Computed values

Crystal; Space group; System; Functional; Remark; S (q = 0, from the q = -1 geometry); Effective phonon energy ħΩ in charge state 0, along the 0/-1 configuration coordinate [meV]; Effective phonon energy ħΩ in charge state -1, along the 0/-1 configuration coordinate [meV]; Spectral width of the emission at T = 0 K (h⁺ capture, initial q = -1) [eV]
alpha-Al2O3; R-3c; Te on O's site, net spin 0 μB at charge 0 and 1 μB at charge -1; DFT-r2SCAN; "one charge is never the lowest (negative U); one vibration describes it poorly; one charge would lose its carrier to a band; such values missed their lab check"; 86; 27; 30; 0.66